Compound & Case & Theory & Remark & Share of O in the valence band edge & Share of Hf in the conduction band edge & Share of Sr in the conduction band edge & Share of O in the conduction band edge \\
\hline
RP Sr$_3$Hf$_2$O$_7$ & stress-free, space group Cmc21 & r2SCAN+rVV10 & not checked against measurements & 0.95 & 0.82 & 0.13 & 0.05 \\